Compound	Symmetry	Method	E<sub>form</sub> [eV atom⁻¹]	lab value
orthorhombic AgCeS<sub>4</sub>Tb	Imma, No. 74	r2SCAN+rVV10	-1.72	-
Np2NCl3	C2/m	r2SCAN+U	-2.16	-
K2SrGaBr5	Cmc21	r2SCAN+rVV10	-1.74	-
NaCuNiF6	P-31c	r2SCAN+U	-2.18	-
rhombohedral GeI<sub>8</sub>K<sub>3</sub>Na<sub>3</sub>	R-3m, No. 166	r2SCAN+rVV10	-1.31	-
NiCuZnGa	F-43m	r2SCAN	-0.21	-
rhombohedral I<sub>6</sub>In<sub>2</sub>NpTl	R3, No. 146	r2SCAN+rVV10	-0.85	-
monoclinic Cu<sub>3</sub>F<sub>6</sub>KO<sub>8</sub>P<sub>3</sub>	C2/c, No. 15	r2SCAN	-2.16	-
Nb2CuSn	P4/mmm	r2SCAN	-0.09	-
rhombohedral CuGa<sub>2</sub>Sc<sub>4</sub>Zn	R-3m, No. 166	r2SCAN	-0.53	-
tetragonal Pd<sub>15</sub>SbZn<sub>4</sub>	P4/mmm, No. 123	r2SCAN	-0.33	-
CsTl2MoBr8	P2/m	r2SCAN+U+rVV10	-0.94	-
monoclinic Cl<sub>5</sub>LiScTl	C2/c, No. 15	r2SCAN+rVV10	-2.08	-
monoclinic silver antimony diselenide (AgSbSe<sub>2</sub>)	C2/c, No. 15	r2SCAN	-0.21	AgSbSe2 (Fm-3m): formation enthalpy -91 kJ/mol (298 K, EMF)
AuGaTe3	P-1	r2SCAN+rVV10	-0.15	-
hexagonal Al<sub>2</sub>CaGe<sub>2</sub>	P6<sub>3</sub>/mmc, No. 194	r2SCAN	-0.44	-
orthorhombic Pd<sub>4</sub>Sc<sub>4</sub>Y<sub>3</sub>	Immm, No. 71	r2SCAN	-0.63	-
tetragonal Ga<sub>9</sub>InY<sub>2</sub>	P4/mmm, No. 123	r2SCAN	-0.27	-
monoclinic BrI<sub>2</sub>KSn	P2<sub>1</sub>/m, No. 11	r2SCAN+rVV10	-1.06	-
Au5Sn6	C2/m	r2SCAN	-0.05	-
tetragonal As<sub>3</sub>La<sub>2</sub>Ni<sub>4</sub>Zn	P-4m2, No. 115	r2SCAN	-0.84	-
hexagonal AsBaN	P-6m2, No. 187	r2SCAN+rVV10	-0.88	-
monoclinic Ca<sub>12</sub>Co<sub>7</sub>O<sub>24</sub>Sc	C2, No. 5	r2SCAN+U	-2.51	-
LaRhTe	P63/mmc	r2SCAN	-1.27	-
trigonal CrO<sub>6</sub>PbSb	P-31c, No. 163	r2SCAN+U	-1.67	-
tetragonal BiIn<sub>2</sub>Sn	P4/mmm, No. 123	r2SCAN+rVV10	0.09	-
rhombohedral IrLi<sub>6</sub>O<sub>6</sub>Tl	R-3m, No. 166	r2SCAN	-1.62	-
tetragonal CrPdPt<sub>6</sub>	P4/mmm, No. 123	r2SCAN	-0.20	-
antiperovskite BPbSc<sub>3</sub>	-	r2SCAN	-0.63	-
CaCu3Zn2	P6/mmm	r2SCAN	-0.20	-
rhombohedral BiGaI<sub>6</sub>In<sub>2</sub>	R3, No. 146	r2SCAN+rVV10	-0.42	-
rhombohedral Ag<sub>2</sub>AlGa<sub>4</sub>	R-3m, No. 166	r2SCAN	0.07	-